Crystal; System; Method; Remark; Quadrupole coupling C_Q of ⁷¹Ga [MHz]; Field-gradient asymmetry η
low-density a-InGaZnO4 model with ρ = 5.24 g·cm⁻³; "Ga atom (bonded to 4 O; 3.80 Å from the defect) at an O vacancy holding one H (charge -1; as H on metal; the missing O was bonded to 1 Ga and 2 Zn; nearest metals Zn at 1.3 Å, Zn at 1.6 Å, Ga at 1.7 Å, In at 3.1 Å and Zn at 3.5 Å)"; DFT (r2SCAN); "such values missed their lab check; a learned potential made the glass; metals trap two of the electrons, and in HSE06 such forms are almost never as stable as charge +1"; -19.7; 0.76